Calculated properties

Q: What does r2SCAN+D4 give for the (110) surface of Cu2STe (space group I-42d) (7.7 Å film)?
A: The calculated energy gap is 0.0 eV.

Task: estimate the r2SCAN result for monoclinic In₂Au₃AgBa₃ (space group Cm).
Answer: near-Fermi-level density of states (DOS, window half-width ≈ 0.4 eV) 0.616 states/eV per atom and ΔE_mix vs. C2/m Ba₃Au₄In₂ and C2/m Ba₃Ag₄In₂ -2.295 meV atom⁻¹

Task: estimate the r2SCAN result for the (001) face of monoclinic Tl₂CO₃ (dithallium carbonate) (space group C2/m) (film 19.2 angstroms in thickness).
Answer: ⟨dNN⟩ 1.742 Å, slab thickness between the outermost nuclei 16.99 Å and minimum interatomic distance 1.261 Å

Q: What does r2SCAN give for tetragonal ordered AlTe₀.₅S₀.₅ (space group P4/mmm)?
A: The near-Fermi-level density of states (DOS, window half-width ≈ 0.4 eV) is 0.329 states/eV per atom and the ΔE_mix vs. Fm3̄m AlTe and Fm3̄m AlS is 105.0 meV atom⁻¹.

Q: What does r2SCAN+rVV10 give for trigonal Au₂V₄CN (space group P3̄m1)?
A: The near-Fermi-level density of states (DOS, window half-width ≈ 0.4 eV) is 0.647 states/eV per atom.

Task: estimate the HSE06 result for trigonal PtHfS₂Se₂ (space group P3̄m1).
Answer: calculated largest energy gap near the Fermi level 0.960 eV and calculated HOMO-LUMO gap 0.960 eV

Task: estimate the PBEsol result for monoclinic La₈P₄S₃ (space group C2/m).
Answer: mean atomic volume 27 Å³/atom

Task: estimate the HSE03 result for neutral Pt_{Ag} (site 5 of 7) in orthorhombic Ag₁₄PdPt (space group Amm2) (32 atoms per supercell).
Answer: near-Fermi-level density of states (DOS, window half-width ≈ 0.4 eV) 0.288 states/eV per atom

Q: What does HSE06 give for a (100) slab of AlMo (ca. 8 Å thick, outermost aluminum exchanged for platinum)?
A: The WF is 4.1 eV.

Task: estimate the optB88-vdW result for an orthorhombic AlLuSi(100) slab (space group Cmcm) (film 7.9 angstroms in thickness) (remark: doubtful: it includes the strain energy of another functional's geometry).
Answer: E_surf 1.5 J m⁻²

Task: estimate the r2SCAN result for a tetragonal Fe₂CaSiP(100) slab (space group I4mm) (film 3.9 angstroms in thickness).
Answer: near-Fermi-level density of states (DOS, window half-width ≈ 0.2 eV) 0.370 states/eV per atom, spin polarization P close to the Fermi level -5.28 % and maximum local spin moment 2.378 μ_B

Q: What does CHGNet 0.3.0 (machine-learned potential) give for tetragonal CoGdSi₃ (space group I4mm)?
A: The mean atomic volume is 16 Å³/atom.